DFT results

KCaCo$_{2}$Cl$_{8}$ (space group No. 2) by r²SCAN+U+rVV10 → EFG tensor eigenvalue V$_{zz}$ for K 0.64 ×10²¹ V/m², K quadrupolar asymmetry parameter η$_{Q}$ 0.81, K quadrupolar coupling magnitude 0.933 MHz, highest-frequency K NQR line 0.515 MHz, EFG tensor eigenvalue V$_{zz}$ for Ca 0.64 ×10²¹ V/m², Ca quadrupolar asymmetry parameter η$_{Q}$ 0.80
CaTbCuSe$_{3}$ (space group No. 63) by r2SCAN meta-GGA → formation enthalpy -1.74 eV/atom